Crystal & Space group & Case & Method & Remark & Relative energy E$_{rel}$ (reference: P42/mnm structure) [meV atom⁻¹] \\
\hline
CO2 & P42/mnm & started as P41212 & GAM & doubtful: it includes the strain energy of another functional's geometry & 0.06 \\
CSe2 & Pa-3 & - & r²SCAN & doubtful: it includes the strain energy of another functional's geometry & -14.58 \\
bromellite (BeO) & - & - & PBEsol+D3(BJ) & doubtful: it includes the strain energy of another functional's geometry & -45.94 \\